{"formula": "LaSb3O14P2", "sg": "R-3m", "xc": "r2SCAN+rVV10", "bulk modulus [GPa]": 121}
{"formula": "NiTaP", "sg": "Pnma", "xc": "DFT (r2SCAN)", "bulk modulus [GPa]": 248}